Task: estimate the r2SCAN meta-GGA result for Cu<sub>2</sub>ZnCrO<sub>4</sub> (space group C222<sub>1</sub>).
Answer: net spin moment 0.25 μ_B/atom

Q: What does PBE+U give for GdHf<sub>2</sub>Al<sub>2</sub> (space group P4<sub>2</sub>/mnm)?
A: The net spin moment is 1.62 μ_B/atom.

Q: What does GGA-PBE give for alpha-FeF<sub>3</sub> ((0001) in-plane biaxial strain of -1.5%)?
A: The net spin moment is 0.00 μ_B/atom.

Q: What does MS2 give for CoNi<sub>2</sub>Cu (space group I-4m2)?
A: The net spin moment is 0.72 μ_B/atom.